First-principles data

hybrid DFT (HSE06) predicts that the Fe_Ga–In_Ga pair in gallium nitride (GaN) (charge +1, spin 2, about Cs symmetry, nucleus: Ga with 4 N at 1.94 to 1.98 Å, 3.17 Å from the atom with the most spin, mean of 2 alike) has a ⁶⁹Ga quadrupolar coupling constant CQ of 11.1 MHz, an asymmetry of the EFG tensor of 0.25, a Voronoi spin population of the atom of 0.009 electrons, a local s-channel spin population (PAW-sphere projection) of 0.003 electrons, a p-orbital spin population in the atom's PAW sphere of 0.005 electrons and a d contribution to the site's PAW-sphere spin magnetisation of 0.001 electrons.